GAM predicts that the (001) facet of VMo2 (Cmcm, No. 63) (13.0 Å thick film) has a density of states within about 0.2 eV of the Fermi energy of 0.810 states/eV per atom. r2SCAN meta-GGA predicts that the (110) facet of Hf3Ru2Ni (P4/mmm, No. 123) (6.8 Å thick film) has a density of states within about 0.2 eV of the Fermi energy of 0.659 states/eV per atom. r2SCAN+rVV10 gives the (010) facet of Mn5FeCo6 (Cmmm, No. 65) (17.9 Å thick film) a density of states within about 0.2 eV of the Fermi energy of 0.707 states/eV per atom, a spin polarization near the Fermi level of 50.22 % and a maximum local spin moment of 3.661 Bohr magnetons. MS-B86bl gives the (100) facet of Au3CuIn (Pmmn, No. 59) (8.3 Å thick film) (remark: doubtful) a density of states within about 0.2 eV of the Fermi energy of 0.365 states/eV per atom. DFT (PBEsol) predicts that MgYScAl (F-43m, No. 216) has a density of states within about 0.2 eV of the Fermi energy of 0.638 states/eV per atom, a mean Fermi velocity ⟨vF⟩ of 3.157 10⁵ m/s, a modulus of rigidity (Hill average) of 39.91 GPa, a Hill-averaged Young's modulus of 98.68 GPa, an elastic tensor component C11 of 86.04 GPa and an elastic tensor component C12 of 50.57 GPa. DFT (PBEsol) gives the (110) surface of Ir3PtGa4 (P4/mmm) (8.2 Å film) a density of states within about 0.2 eV of the Fermi energy of 0.462 states/eV per atom. r2SCAN+rVV10 gives the (001) surface of ScZnIn2 (Cmcm) (12.4 Å film) a density of states within about 0.2 eV of the Fermi energy of 0.681 states/eV per atom. DFT (PBEsol) gives a film, in (0001) orientation, of Ir2In3 (about 11 Å thick, with zinc in place of the outermost indium) a density of states within about 0.2 eV of the Fermi energy of 0.451 states/eV per atom. DFT (PBEsol) predicts that a film, in (110) orientation, of BaCa2Mg (≈12-Å-thick layer with the outermost Ca substituted by La, indices in the ordered crystal's lattice basis) (remark: doubtful) has a density of states within about 0.2 eV of the Fermi energy of 1.472 states/eV per atom. DFT (PBEsol) gives the (110) surface of Ti3Al7 (C2/m) (11.2 Å film) a density of states within about 0.2 eV of the Fermi energy of 0.522 states/eV per atom. HSEsol gives the (010) facet of orthorhombic MnCoGe (7.4 Å thick film) a density of states within about 0.2 eV of the Fermi energy of 0.213 states/eV per atom, a spin polarization near the Fermi level of 4.77 % and a maximum local spin moment of 4.134 Bohr magnetons. rVV10 predicts that cesium hexabromotungstate(IV) (Fm-3m, No. 225) has a density of states within about 0.2 eV of the Fermi energy of 1.320 states/eV per atom.